Computed values

With r2SCAN meta-GGA, we obtain for Cd on the Sb site in AuSbS2 (P-1) (substitution level 1/8) (remark: doubtful: it includes the strain energy of another functional's geometry) a substitution energy of 0.43 eV.
With DFT (PBEsol), we obtain for Er on the Y site in YRhH6 (R-3m) (substitution level 1/4) a substitution energy of 0.49 eV.